First-principles data

melt-quenched amorphous hafnium yttrium aluminum silicon oxynitride (Y/(Hf+Y+Al+Si) = 0.25, Al/(Hf+Y+Al+Si) = 0.17, Si/(Hf+Y+Al+Si) = 0.08, N/(N+O) = 0.44); r2SCAN+rVV10 (remark: a learned potential made the glass); density: 7.245 g/cm³; Young's modulus: 144 GPa; mean coordination of the cations: 5.47; mean bond length: 2.125 Å; formation energy: -2.70 eV/atom
melt-quenched amorphous lanthanum zirconium oxynitride (Zr/(La+Zr) = 0.2, N/(N+O) = 0.14); r2SCAN with HSE06's shift (remark: a learned potential made the glass); calculated Tauc gap: 3.56 eV; refractive index at 633 nm: 2.202
melt-quenched amorphous aluminum silicon oxynitride (Si/(Al+Si) = 0.1, N/(N+O) = 0.27); r2SCAN+rVV10 (remark: a learned potential made the glass); density: 3.080 g/cm³; Young's modulus: 177 GPa; mean coordination of the cations: 4.36; mean bond length: 1.818 Å; formation energy: -2.64 eV/atom
melt-quenched amorphous silicon aluminum yttrium oxynitride (Al/(Si+Al+Y) = 0.28, Y/(Si+Al+Y) = 0.14, N/(N+O) = 0.22); r2SCAN meta-GGA (remark: a learned potential made the glass); calculated gap with tail states: 3.54 eV
melt-quenched amorphous boron-nitrogen-hydrogen (39 at.% B, 26 at.% N and 35 at.% H, 1.960 g/cm3); r2SCAN meta-GGA (remark: a learned potential made the glass); static dielectric constant: 5.83
melt-quenched amorphous Zn0.49Ga0.38Sn0.13O1.32; r2SCAN meta-GGA (remark: a learned potential made the glass); static dielectric constant: 13.4
amorphous Al80La20 oxide; r2SCAN meta-GGA (remark: a learned potential made the glass); static dielectric constant: 12.0
melt-quenched amorphous Si0.39Zr0.31Ta0.3O2.15; r2SCAN meta-GGA (remark: a learned potential made the glass); static dielectric constant: 11.3
amorphous Sb27As17Si12Se44; r2SCAN meta-GGA (remark: a learned potential made the glass); static dielectric constant: 15.8
melt-quenched amorphous Al0.61Si0.25B0.14O1.63; r2SCAN+rVV10 (remark: a learned potential made the glass); density: 2.719 g/cm³; Young's modulus: 106 GPa; mean coordination of the cations: 4.18; mean bond length: 1.718 Å; formation energy: -3.02 eV/atom
melt-quenched amorphous Hf0.47Zr0.28Ta0.13Al0.12O2; r2SCAN+rVV10 (remark: a learned potential made the glass); density: 7.542 g/cm³; Young's modulus: 131 GPa; mean coordination of the cations: 6.14; mean bond length: 2.073 Å; formation energy: -3.55 eV/atom
melt-quenched amorphous Hf0.7Ga0.3O1.85; r2SCAN with HSE06's shift (remark: a learned potential made the glass); calculated Tauc gap: 5.20 eV; refractive index at 633 nm: 2.038
a-W0.63Nb0.37; r2SCAN meta-GGA (remark: a learned potential made the glass); density: 14.46 g/cm³; mean coordination: 12.9; mean bond length: 2.940 Å; formation energy: 0.314 eV/atom
amorphous Zr72Nb28 oxide; r2SCAN meta-GGA (remark: a learned potential made the glass); static dielectric constant: 24.6
amorphous La54Y24Al22 oxide; r2SCAN+rVV10 (remark: a learned potential made the glass); density: 5.464 g/cm³; Young's modulus: 90.3 GPa; mean coordination of the cations: 5.93; mean bond length: 2.314 Å; formation energy: -3.63 eV/atom
melt-quenched amorphous Ti0.51Ta0.49O2.24; r2SCAN with HSE06's shift (remark: a learned potential made the glass); calculated Tauc gap: 4.21 eV; refractive index at 633 nm: 2.258